Calculated properties

[PBE+D3(BJ)] cubic Mg2AgZn (Fm-3m) (remark: doubtful: it includes the strain energy of another functional's geometry): E_form = -0.16 eV per atom
[DFT-PBE] trigonal Si2CGe (P3m1), (11-20) surface, 6.8 Å thin film: E_vac − E_VBM = 4.44 eV
[DFT (LDA)] Ga2O3, film with its surfaces parallel to the (100) planes, thickness: approx. 12 Å: theoretical direct gap E_g,dir = 2.394 eV
[DFT (LDA)] monoclinic CsInTe3 (P21/c), (010) surface, 6.6 Å thin film (remark: doubtful: it includes the strain energy of another functional's geometry): specific surface energy = 0.18 J m⁻²
[DFT-PBEsol] hexagonal Ni2AsBi (P-6m2), (11-20) surface, 7.6 Å thin film: WF = 4.58 eV
[PET-OMAD-S (machine-learned potential)] tetragonal CaZn2Ge2 (P4/nmm): elastic stiffness c44 = 9.00 GPa
[DFT-PBEsol] baddeleyite-type NbNO (P21/c), (010) surface, 7.5 Å film: specific surface energy = 2.93 J m⁻²
[SevenNet-l3i5 (machine-learned potential)] monoclinic Ge2STe (Cm), neutral point defect V_Te, 36 atoms per supercell, pure elements as reference: E_form = 1.67 eV